r2SCAN+rVV10 gives CdCl₆Rb₂Sn [R3̄] a volume per atom of 29.7 A^3/atom.

r2SCAN+rVV10+SOC gives a neutral Zr-on-Cu antisite defect (Zr(Cu)) in Al₃Cu₂NiSc₂Zr [Amm2] (36-atom cell, from the pure elements) (remark: doubtful: it includes the strain energy of another functional's geometry) a defect formation enthalpy ΔH_f of 2.71 eV.

r2SCAN gives a neutral Zr-on-Ag antisite defect (Zr(Ag)) in AgCuZr [P6̄m2] (36-atom cell) a N(E) within ~0.4 eV of E_F of 0.674 states/eV per atom.

TM gives a (100)-oriented Al₂InN₃ surface [Imm2] (9.6 Å film) an ionisation energy of 5.43 eV.

PBEsol gives MnS₄Sc₃ [Pm3̄m] a N(E) within ~0.4 eV of E_F of 0.471 states/eV per atom, a spin polarisation near the Fermi level of -31.72 %, a modulus of rigidity (Hill average) of 54.88 GPa, a VRH Young's modulus of 139.7 GPa, a largest normal-mode wavenumber at the simulation cell's Brillouin-zone center of 340.5 cm-1 and a maximum site-projected spin moment of 3.917 μ_B.

r2SCAN predicts that the (110) surface of Zr2TiCu [P4/mmm] (6.5 Å film) has a workfunction of 3.83 eV.

rVV10 gives a Mo-for-Sn substitution (Mo(Sn)) in alpha-OSn (1 in 16) (remark: doubtful: differences from other cells or methods may come from unequal k-meshes, smearings or other settings) a maximum site-projected spin moment of 1.980 μ_B.

r2SCAN+rVV10 predicts that AgIr₂Mg₃ [P4/mmm] has a N(E) within ~0.2 eV of E_F of 0.284 states/eV per atom.

r2SCAN gives a P-for-S substitution (P(S)) in CaPd₃S₄ [Pm3̄n] (1 in 16) a lattice parameter along the a axis of 6.669 Å, a mean dopant–neighbour distance over the 3 closest atoms of 2.289 Å and a volume change per atom of 0.317 %.

rVV10 predicts that a 2D sheet of Hf₂Se₄TaTe₂ [C2/m] (1 layer) has a formation energy from the elements of -0.78 eV per atom.

PBEsol gives a neutral vacancy on the Sb sublattice (V(Sb)) (site 1 of 2) in Al₈P₅Sb₃ [Amm2] (32-atom cell) a net spin magnetization integrated over the cell of 0.925 μ_B and a maximum site-projected spin moment of 0.108 μ_B.

r2SCAN+D3(BJ) gives Sr2CaRuO6 [P21/c] a N(E) within ~0.4 eV of E_F of 0.330 states/eV per atom, a spin polarisation near the Fermi level of 98.61 % and a maximum site-projected spin moment of 1.229 μ_B.

HSE06 gives Cu₇Pt₅ [C2/m] a calculated electronic band gap of 0.00 eV.

r2SCAN+SOC gives a Nb-for-Ir substitution (Nb(Ir)) in CuIrNiS₄ [Imma] (1 in 4) (remark: doubtful: it includes the strain energy of another functional's geometry) a ΔE_sub of -1.79 eV.

r2SCAN+rVV10 gives Ga3BNAs3 [P1] a N(E) within ~0.4 eV of E_F of 0.072 states/eV per atom.

r2SCAN predicts that a (100)-oriented Cu₅Pd₂Rh surface [I4/mmm] (5.7 Å film) has a N(E) within ~0.2 eV of E_F of 0.897 states/eV per atom.